First-principles data

Q: What does DFT (PBEsol) give for the band of the twist of SiH2 bonded to C and Si (mixed with the bend of SiH bonded to two Ge and Si; rock of CH3 bonded to Si; one mode per cell) at the reacting site after the step SiH3CH3(g) → SiH2CH3* + H* (at the two atoms of one dimer (bare Si and bare Si)) on bare Si₀.₂₅Ge₀.₇₅(001)-2×1 (2.5 nm² supercell) (remark: not checked against measurements; the product may have lower forms)?
A: The infrared intensity per cell for polarization perpendicular to the surface is 0.0 km/mol.

Q: What does HISS give for interstitial H in amorphous In-Sn-Zn oxide (In:Sn:Zn = 3:1:2) (145-atom sample no. 2, Fermi level at the conduction band minimum, against ½H2) (remark: a learned potential made the glass; the activation energy is too high, to judge by measurements on In-Ga-Zn oxides)?
A: The E_f + E_m (lowest formation energy, long-range migration barrier), q = +1 is 0.10 eV.

Task: estimate the PBE0-D3(BJ) on r²SCAN+rVV10 geometries result for the reaction Si-Si + HBr → Si-Br + H-Si of one molecule with one Si-Si bond in amorphous SiOₓ with x = 1.75 (modelled as Si40O70) (lowest found in a search over such bonds) (remark: barely checked against measurements; the glass is a bond-switching model; probably about 0.2 eV too low, to judge by coupled cluster on molecules).
Answer: E(TS) − E(free molecule) − E(empty glass) 0.91 eV

Task: estimate the r²SCAN+rVV10//rev-vdW-DF2 result for the reaction Ru(tmm)(CO)3* → Ru(CH2C(CH)CH2)(CO)3* + H* on Al-terminated RuAl(100) precovered with 16.1 H per nm² (1.61 nm² cell, tmm: trimethylenemethane) (remark: the same calculation in rev-vdW-DF2 missed its lab check on clean surfaces' barriers; any barrier to entering the layer is left out).
Answer: TS energy vs. gas-phase reactant -1.10 eV

Q: What does r²SCAN+rVV10 on rescaled r²SCAN geometries give for an interstitial bromine atom in trigonal Ni₂Al₃ [P3̄m1] (alternative low site, Br in a 6 Al + 1 Ni environment, host Ni displaced, 0.78 Å from the nearest perfect-lattice Ni site) (remark: not checked against measurements; the lowest interstitial has a host atom off its site, which may take a high barrier to reach)?
A: The ΔE vs. r2SCAN ground-state site (Br coordinated by 7 Al, off-site host Ni), excl. ZPE is 0.06 eV.

Task: estimate the DFT (r2SCAN) result for La-substituted Pbca HfO₂ (antipolar orthorhombic), La/(all cations) = 6.25%, compensating O vacancy site fraction = 1.56% (polar-phase (111) in-plane lattice, ε_∥ = +2%, this phase in its lowest-energy epitaxial orientation, single quasirandom Hf₃₀La₂O₆₃ supercell) (remark: not checked against measurements).
Answer: energy relative to the polar o-phase (Pca2_1) film -11.5 meV per formula unit

Q: What does transition-state theory with Eckart tunneling on ωB97M-V//ωB97X-D3(BJ) give for the SiF₃ + SiCl₃F abstraction channel of the gas-phase SiF₄ + SiCl₃ reaction?
A: The base-10 logarithm of the high-pressure-limit probability of reaction per collision at 100 °C is -22.4, the base-10 logarithm of the high-pressure-limit probability of reaction per collision at 200 °C is -18.6, the base-10 logarithm of the high-pressure-limit probability of reaction per collision at 300 °C is -16.1 and the base-10 logarithm of the high-pressure-limit probability of reaction per collision at 400 °C is -14.4.

Task: estimate the ωB97M-V/C-PCM//B3LYP-D4 result for acid hydrolysis of the In–N bond in the InN cluster model In(NH₂)₂(NH₃)-NHIn(NH₂)₂(NH₃) by aqueous H₃O⁺ (hydrolysis in 1 M etchant with 3 extra explicit solvent waters) (remark: this method missed its lab check; includes the metal's uptake of water; the metal may hold too few waters; forms with a further bridge, which can be much lower, were left out).
Answer: ΔG of the reactant complex vs. separated reactants (25 °C) -333.1 kJ mol⁻¹, ΔG‡ (In–N cleavage, 25 °C, vs. separated reactants) -257.0 kJ mol⁻¹ and Gibbs free energy change from the separated reactants to the product complex at 25 °C -295.0 kJ mol⁻¹